DFT results

According to r²SCAN+SOC, rhombohedral La1 Sb1 Sc1 Te1 in R3m has a calculated band gap of 0.00 eV.
According to DFT-HSE06, tetragonal Al1 Rh2 Ti1 in P4/mmm has a formation energy of -1.16 eV/atom.
According to r²SCAN+D3(BJ), monoclinic Hf1 S4 Se2 Sn2 in Cm (biaxial ε_∥ = -1.2%, (001) plane) has a longest distance from S to its first shell of neighbours of 2.660 Å and a strain normal to the (001) plane of 0.772 %.
At the DFT-r2SCAN level, tetragonal Br1 Cl3 Cs1 Mg1 Rb1 in I4mm shows a highest zone-centre vibration of the computed cell of 250.8 cm⁻¹ and an energy of mixing from RbCsMgCl4 and RbCsMgBr4 in the I4mm structure of -9.991 meV/atom.
According to MACE-MPA-0 (machine-learned potential), tetragonal Ba1 Mg3 Te4 in P4/mmm has a lowest optical phonon at the zone centre (negative if imaginary) of -119.0 cm⁻¹.
According to GAM, orthorhombic Pt5 Tl1 in Cmmm has a density of states within about 0.2 eV of the Fermi level of 1.079 states/eV per atom.
At the GW (G0W0 from PBE) level, tetragonal Ba1 F5 Sc1 in P4/mmm (at the lattice parameters of BaYF5) shows a calculated smallest direct gap of 8.294 eV.
At the DFT-PBEsol level, orthorhombic Pd4 Si3 Sn1 Y2 in Amm2 shows a volume of 17.8 Å³/atom.
At the DFT-PBEsol level, CsCl-type ruthenium aluminide ((110) plane strained biaxially by +1.5%, remaining dimensions unchanged) shows a density of states within about 0.2 eV of the Fermi level of 0.814 states/eV per atom, a mean Fermi velocity of 5.470 10⁵ m/s, an energy relative to the unstrained cell of 9.331 meV/atom and a mean in-plane stress, positive in tension of 7.223 GPa.
At the DFT-HSE06 level, tetragonal Ba1 Pt1 Sr1 in I4mm (remark: doubtful) shows a mean Fermi velocity of 3.599 10⁵ m/s.
At the DFT (LDA) level, TiRuNiAl in P4mm (on the lattice of TiRuRhAl) shows a calculated band gap of 0.00 eV.
At the DFT-HSE06 level, Li2Ag2TiSe4 in C222 (remark: doubtful) shows an electron effective mass of 0.92 m_e.